## Al(CH3)2Cl adsorbed on Al-terminated NiAl(100)
detailed balance with unit sticking on optB88-vdW//rev-vdW-DF2 results
remark: the same calculation in rev-vdW-DF2 missed its lab check on binding energies
log10 k_des(200 °C) in s⁻¹: -3.0
log10 k_des(300 °C) in s⁻¹: 0.6
log10 k_des(400 °C) in s⁻¹: 3.1

## AlI3 adsorbed on Al-terminated D023-ZrAl3(110)
detailed balance with unit sticking on RPBE//rev-vdW-DF2 results
remark: the same calculation in rev-vdW-DF2 missed its lab check on binding energies; some starts fell apart, so it may be short-lived
log10 k_des(200 °C) in s⁻¹: 1.8
log10 k_des(300 °C) in s⁻¹: 4.4
log10 k_des(400 °C) in s⁻¹: 6.2